Within WC, a Cd₃ZnSSe₃(010) slab (space group No. 8) (t_film = 6.2 Å) (remark: doubtful: it includes the strain energy of another functional's geometry) is found to have a surface energy of 0.36 J/m2.

A neutral Nb-on-Ta antisite in TaNb4N5 (space group P-6m2) (40-atom cell) was studied in DFT (PBE), where its DOS near EF (about ±0.4 eV) equals 0.115 states/eV per atom.

Neutral interstitial hydrogen (Hᵢ) in bcc Ta (supercell of 32 atoms) was studied in DFT (PBE), where its maximum host-atom displacement equals 0.066 angstrom.

Sc4InGa (space group P-6m2) was studied in DFT (PBEsol) (remark: doubtful), where its DOS near EF (about ±0.4 eV) equals 1.090 states/eV per atom.

Within DFT-LDA, SnSi₂Ge₃ (space group No. 156) is found to have a DOS near EF (about ±0.4 eV) of 0.068 states/eV per atom.

Within DFT (PBEsol), the (110) surface of zinc-blende GaSb (space group F-43m) (8.6 Å film) is found to have a surface energy of 0.56 J/m2.

Within DFT-LDA, a sheet of 2H-SnS2 (space group P-3m1) (1 layer) (remark: doubtful: it includes the strain energy of another functional's geometry) is found to have a formation energy per atom of -0.48 eV/atom.

Within MACE-MPA-0+D3(BJ) (machine-learned potential), Sn₂SiGeO₈ (space group No. 1) is found to have a formation energy per atom of -1.98 eV/atom.

a LiAlBr₄(100) slab (space group No. 65) (t_film = 4.2 Å) was studied in PW91, where its calculated VBM–CBM gap equals 0.00 eV.

Within DFT (PBEsol), a neutral lead antisite on the tellurium site (PbTe) (next to 6 Pb) in Pb₃CdTe₄ (space group No. 166) (32-atom supercell, elemental reference states) (remark: doubtful) is found to have an E_f of 2.05 eV.

Within DFT (PBEsol), Zr₄Nb₂C₃N₃ (space group No. 6) is found to have a mean nearest-neighbour (NN) distance of zirconium for a coordination number of 6 of 2.285 angstrom.

Within r2SCAN+D4, InGaAl₂S₆ (space group No. 146) is found to have an incompressibility of 99 GPa.

Neutral interstitial lithium (Liᵢ) in Ti₅SiN₈ (space group No. 82) (supercell of 28 atoms) was studied in DFT (PBE), where its calculated largest gap near EF equals 1.040 eV and its calculated energy gap between occupied and unoccupied states equals 0.000 eV.

Within DFT (PBEsol), ScAlO₃ (space group No. 161) is found to have a ρ_calc of 4.084 g/cm³, an average nearest-neighbor distance of 1.913 angstrom, a lattice parameter along the a axis of 5.070 angstrom, a c-axis lattice parameter of 13.14 angstrom and a mean nearest-neighbour (NN) distance of aluminum for a coordination number of 6 of 1.921 angstrom. Experimentally, ScAlO3 (perovskite, Pnma) has a density of 4.28 g/cm³.

Within DFT-LDA, MgHgZnS3 (space group P3m1) (remark: doubtful: it includes the strain energy of another functional's geometry) is found to have a formation energy per atom of -0.85 eV/atom.

A film, in (001) orientation, of VC (ca. 8 Å thick, outermost vanadium exchanged for titanium) was studied in DFT (PBE), where its calculated VBM–CBM gap equals 0.00 eV.

Within DFT (PBEsol), a neutral sodium antisite on the yttrium site (NaY) (site 2 of 2) in NaLiY₂O₄ (space group No. 4) (supercell of 32 atoms) is found to have a mean radial shift ⟨Δr⟩ of the defect's first neighbours (negative if inward) of 0.113 angstrom and a maximum host-atom displacement of 0.432 angstrom.

Within PBE+D3(BJ), a ZB InP(110) slab (t_film = 8.4 Å) is found to have an EA of 4.07 eV. In experiments on the (110) surface of InP (F-43m), the electron affinity is 4.38 eV (single crystal, (110) face, photoelectric threshold minus gap).

a Ga₂SiTe(112̄0) slab (space group No. 156) (t_film = 4.1 Å) was studied in DFT (PBE), where its EA equals 3.79 eV.

Within DFT (PBE), Sc₅AlN₆ (space group No. 12) is found to have a lattice parameter along the a axis of 16.33 angstrom, a b lattice parameter of 3.148 angstrom, a c-axis lattice parameter of 5.468 angstrom and a cell angle beta (conventional cell) of 109.2 °.

a TiO₂-II(001) slab (t_film = 7.3 Å) was studied in DFT (PBEsol), where its average nearest-neighbor distance equals 1.849 angstrom, its extent of the slab's atomic coordinates along the surface normal equals 6.402 angstrom and its shortest interatomic distance d_min equals 1.792 angstrom.

a beta-FeB(010) slab (space group No. 62) (t_film = 5.9 Å) was studied in DFT (PBE), where its average nearest-neighbor distance equals 1.920 angstrom, its extent of the slab's atomic coordinates along the surface normal equals 4.351 angstrom and its shortest interatomic distance d_min equals 1.760 angstrom.

BaSr₂TiMoO₈ (space group No. 160) was studied in mBJ, where its calculated VBM–CBM gap equals 3.39 eV.

an In₂AlSb₃(112̄0) slab (space group No. 156) (t_film = 4.5 Å) was studied in DFT (PBE), where its ionization potential equals 4.72 eV.

Within DFT-LDA, a neutral tellurium-site vacancy (VTe) (site 4 of 5) in Ge₂BiSbTe₅ (space group No. 8) (supercell of 36 atoms) is found to have a calculated energy gap between occupied and unoccupied states of 0.000 eV.

Within DFT (PBE), a film, in (001) orientation, of In (ca. 14 Å thick, outermost indium exchanged for aluminum) is found to have an average nearest-neighbor distance of 3.198 angstrom, a z_max − z_min of the atomic positions of 10.97 angstrom and a substituent–host NN distance in the slab of 3.104 angstrom.

Within rev-vdW-DF2, a two-dimensional structure of BN (space group No. 42) (layer count 1) is found to have an ionization potential of 5.97 eV.

a HfCoNiSi₂(100) slab (space group No. 119) (t_film = 3.7 Å) was studied in PBE+rVV10L, where its DOS near EF (about ±0.2 eV) equals 0.631 states/eV per atom.

Within PET-OMat-S (machine-learned potential), a LaLuO₃(001) slab (space group No. 62) (t_film = 8.7 Å) is found to have a surface energy of 1.11 J/m2.

A neutral molybdenum antisite on the aluminum site (MoAl) in ordered Mo₃Ga₀.₅Al₀.₅ (space group No. 200) (supercell of 32 atoms) was studied in DFT (PBEsol), where its DOS near EF (about ±0.4 eV) equals 0.534 states/eV per atom.

Within DFT (PBEsol), a MoGeSi(110) slab (space group No. 107) (t_film = 6.9 Å) is found to have a surface energy of 2.16 J/m2.

Within DFT (PBE), a film, in (101̄0) orientation, of TiS (ca. 8 Å thick, outermost sulfur exchanged for selenium) is found to have a WF of 4.02 eV.